First-principles data

* α-Ta2C [P-3m1]: r2SCAN+rVV10 compression modulus 278 GPa
* La5Ga2Bi [I4/mcm, tetragonal]: DFT (r2SCAN) compression modulus 41 GPa
* Cd2Ge2As3N [C2, monoclinic]: DFT (r2SCAN) compression modulus 74 GPa
* Mn2Fe3Al3 [Immm, orthorhombic]: DFT (r2SCAN) compression modulus 118 GPa